- 2H-tantalum(IV) sulfide: vdW-DF3-opt1 density of states N(E) averaged over approximately E$_{F}$ ± 0.4 eV 0.649 states/eV per atom
- NiMg$_{5}$ (P$\bar{6}$2m), calcium on the magnesium site (Ca$_{\mathrm{Mg}}$) (next to 10 Mg and 2 Ni), 1 in 30: r²SCAN density of states N(E) averaged over approximately E$_{F}$ ± 0.4 eV 0.427 states/eV per atom
- Nb$_{4}$N$_{5}$ (I4/m), sulfur on the nitrogen site (S$_{\mathrm{N}}$) (4-fold site), 1 in 20: r2SCAN+D3(BJ) density of states N(E) averaged over approximately E$_{F}$ ± 0.4 eV 0.297 states/eV per atom
- Ga$_{2}$NAs (Pm), neutral gallium monovacancy (V$_{\mathrm{Ga}}$) (site 3 of 6), 24-atom cell: BEEF-vdW density of states N(E) averaged over approximately E$_{F}$ ± 0.4 eV 0.209 states/eV per atom
- In$_{3}$Ag$_{3}$Ni$_{4}$ (P$\bar{3}$m1), lead on the indium site (Pb$_{\mathrm{In}}$) (11-fold site), 1 in 9: PBEsol density of states N(E) averaged over approximately E$_{F}$ ± 0.4 eV 0.582 states/eV per atom
- Zn$_{3}$Cu$_{2}$Sc$_{2}$ (C2/m), aluminum on the zinc site (Al$_{\mathrm{Zn}}$) (12-fold site), 1 in 12: PBEsol density of states N(E) averaged over approximately E$_{F}$ ± 0.4 eV 0.604 states/eV per atom
- CuPdTl$_{2}$F$_{6}$ (I4/mmm): WC density of states N(E) averaged over approximately E$_{F}$ ± 0.4 eV 0.297 states/eV per atom
- Ba4La3YTe8 (R-3m), Ca substituting for Ba (site 1 of 2), 1 in 8: mBEEF density of states N(E) averaged over approximately E$_{F}$ ± 0.4 eV 0.618 states/eV per atom
- manganese monoboride (MnB) (Cmcm), carbon on the boron site (C$_{\mathrm{B}}$), 12.5% C: HSEsol density of states N(E) averaged over approximately E$_{F}$ ± 0.4 eV 0.265 states/eV per atom, spin polarization near the Fermi level -20.12 %, net magnetic moment of the simulation cell (spin only) 22.84 Bohr magnetons, highest spin moment of any atom 3.144 Bohr magnetons
- NaTi15Al8N8 (P3m1): r²SCAN density of states N(E) averaged over approximately E$_{F}$ ± 0.4 eV 0.413 states/eV per atom
- Zn$_{3}$Ni$_{4}$Fe (P4/mmm): GAM density of states N(E) averaged over approximately E$_{F}$ ± 0.4 eV 0.524 states/eV per atom, spin polarization near the Fermi level -34.24 %, highest spin moment of any atom 2.945 Bohr magnetons
- anti-ReO3-type sodium nitride: LDA density of states N(E) averaged over approximately E$_{F}$ ± 0.4 eV 0.619 states/eV per atom
- InAuNi$_{2}$ (P4/mmm), copper on the gold site (Cu$_{\mathrm{Au}}$), 1 in 8: WC (remark: doubtful: the average over energy may be far from the value at the Fermi level itself, and can even change the other way) density of states N(E) averaged over approximately E$_{F}$ ± 0.4 eV 0.576 states/eV per atom
- Sn$_{6}$Pd$_{6}$Ca (C2/m): LDA density of states N(E) averaged over approximately E$_{F}$ ± 0.4 eV 0.430 states/eV per atom
- In$_{6}$Ag$_{3}$Sr$_{2}$ (P31m): HISS density of states N(E) averaged over approximately E$_{F}$ ± 0.4 eV 0.342 states/eV per atom
- ordered Ta$_{0.4375}$Nb$_{0.5625}$ (Pm$\bar{3}$m), neutral niobium monovacancy (V$_{\mathrm{Nb}}$) (next to 8 Nb), 32-atom cell: HSE06 density of states N(E) averaged over approximately E$_{F}$ ± 0.4 eV 0.984 states/eV per atom